Computed values

1. LaOI (space group P4/nmm): optB86b-vdW ΔH_f -2.9 eV/atom